{"formula": "Fe6As2P", "sg": "P-6, #174", "xc": "DFT (PBE)", "density [g cm⁻³]": 7.851, "mean nearest-neighbour distance [Å]": 2.300, "lattice parameter a [Å]": 5.968, "lattice parameter c [Å]": 3.537, "average nearest-neighbor distance around P (CN = 9) [Å]": 2.349, "average nearest-neighbor distance around As (CN = 9) [Å]": 2.452}
{"formula": "Ga4YInAl4N10", "sg": "Pm", "xc": "DFT (PBEsol)", "density [g cm⁻³]": 6.230, "mean nearest-neighbour distance [Å]": 2.091, "lattice parameter a [Å]": 5.200, "unit-cell parameter b [Å]": 3.023, "lattice parameter c [Å]": 12.50, "conventional-cell β [°]": 97.74}
{"formula": "TiZrSrBaO6", "sg": "F-43m, #216", "xc": "DFT (r2SCAN)", "density [g cm⁻³]": 5.703, "mean nearest-neighbour distance [Å]": 2.163, "lattice parameter a [Å]": 8.122, "average nearest-neighbor distance around Ba (CN = 12) [Å]": 2.872, "average nearest-neighbor distance around Sr (CN = 12) [Å]": 2.872}
{"formula": "NbVO5", "sg": "C2/m, #12", "xc": "DFT (r2SCAN)", "density [g cm⁻³]": 4.118, "mean nearest-neighbour distance [Å]": 1.782, "lattice parameter a [Å]": 7.507, "unit-cell parameter b [Å]": 7.326, "lattice parameter c [Å]": 6.874, "conventional-cell β [°]": 107.2}
{"formula": "MoW3Se3S3Te2", "sg": "Pm, #6", "xc": "r²SCAN+D3(BJ)", "density [g cm⁻³]": 8.206, "mean nearest-neighbour distance [Å]": 2.489, "lattice parameter a [Å]": 5.717, "unit-cell parameter b [Å]": 3.308, "lattice parameter c [Å]": 13.22, "conventional-cell β [°]": 90.84}
{"formula": "Al12P9SbAs2", "sg": "Cm", "xc": "DFT (r2SCAN)", "density [g cm⁻³]": 2.809, "mean nearest-neighbour distance [Å]": 2.386, "lattice parameter a [Å]": 6.812, "unit-cell parameter b [Å]": 11.80, "lattice parameter c [Å]": 13.06, "conventional-cell β [°]": 100.0}
{"formula": "NbNO", "sg": "C2/m", "xc": "DFT (PBE)", "density [g cm⁻³]": 4.959, "mean nearest-neighbour distance [Å]": 1.930, "lattice parameter a [Å]": 13.14, "unit-cell parameter b [Å]": 3.873, "lattice parameter c [Å]": 6.796, "conventional-cell β [°]": 107.8}
{"formula": "Pt2Ni4FeMn", "sg": "P-4m2, #115", "xc": "DFT (PBE)", "density [g cm⁻³]": 12.09, "mean nearest-neighbour distance [Å]": 2.595, "average nearest-neighbor distance around Ni (CN = 12) [Å]": 2.614, "average nearest-neighbor distance around Pt (CN = 12) [Å]": 2.614}
{"formula": "Pr3LaMg8", "sg": "P-4m2, #115", "xc": "DFT (PBE)", "density [g cm⁻³]": 3.748, "mean nearest-neighbour distance [Å]": 3.260, "lattice parameter a [Å]": 6.194, "lattice parameter c [Å]": 8.733, "average nearest-neighbor distance around Pr (CN = 16) [Å]": 3.666, "average nearest-neighbor distance around La (CN = 16) [Å]": 3.675}
{"formula": "BeZr", "sg": "C2/m, #12", "xc": "DFT (PBE)", "density [g cm⁻³]": 5.109, "mean nearest-neighbour distance [Å]": 2.490, "lattice parameter a [Å]": 9.655, "unit-cell parameter b [Å]": 4.101, "lattice parameter c [Å]": 5.384, "conventional-cell β [°]": 113.5}
{"formula": "TiHfPbCaO6", "sg": "I-4, #82", "xc": "DFT (PBE)", "density [g cm⁻³]": 7.396, "mean nearest-neighbour distance [Å]": 2.108, "lattice parameter a [Å]": 5.610, "lattice parameter c [Å]": 8.126, "average nearest-neighbor distance around Ti (CN = 6) [Å]": 1.984, "average nearest-neighbor distance around Hf (CN = 6) [Å]": 2.082}
{"formula": "TiHfSi4", "sg": "F222, #22", "xc": "DFT (PBE)", "density [g cm⁻³]": 6.135, "mean nearest-neighbour distance [Å]": 2.595, "average nearest-neighbor distance around Ti (CN = 10) [Å]": 2.754, "average nearest-neighbor distance around Hf (CN = 10) [Å]": 2.757}
{"formula": "ZrHf4CN4", "sg": "Imm2, #44", "xc": "DFT (r2SCAN)", "density [g cm⁻³]": 12.29, "mean nearest-neighbour distance [Å]": 2.252, "lattice parameter a [Å]": 3.222, "unit-cell parameter b [Å]": 4.550, "lattice parameter c [Å]": 16.10, "average nearest-neighbor distance around N (CN = 6) [Å]": 2.279}
{"formula": "ZnMg2Si2GeP6", "sg": "Cm, #8", "xc": "DFT (r2SCAN)", "density [g cm⁻³]": 2.839, "mean nearest-neighbour distance [Å]": 2.276, "lattice parameter a [Å]": 6.685, "unit-cell parameter b [Å]": 11.59, "lattice parameter c [Å]": 6.473, "conventional-cell β [°]": 90.13}
{"formula": "Sr4Sb4BiP3", "sg": "I4mm", "xc": "DFT (r2SCAN)", "density [g cm⁻³]": 5.077, "mean nearest-neighbour distance [Å]": 2.737, "lattice parameter a [Å]": 6.430, "lattice parameter c [Å]": 18.03, "average P nearest-neighbor distance [Å]": 2.464, "average Bi nearest-neighbor distance [Å]": 2.824}
{"formula": "Ga5AlIn2", "sg": "Fmmm, #69", "xc": "DFT (PBE)", "density [g cm⁻³]": 6.053, "mean nearest-neighbour distance [Å]": 2.964, "lattice parameter a [Å]": 6.180, "unit-cell parameter b [Å]": 8.284, "lattice parameter c [Å]": 12.97, "average nearest-neighbor distance around Al (CN = 11) [Å]": 3.010}